{"formula": "ordered LiCd₀.₅Mg₀.₅", "sg": "#216", "xc": "PET-OMAD-S (machine-learned potential)", "frequency of the lowest Γ-point optical mode (negative values denote imaginary frequencies) [cm-1]": 162.0}